First-principles data

The (121) surface of Cr2Mn2SiB4 in Immm was studied in r2SCAN meta-GGA, where its surface energy equals 2.21 J/m2.
Within r²SCAN+rVV10, the (01-12) surface of BaThO3 in R3c is found to have a surface energy of 0.98 J/m2.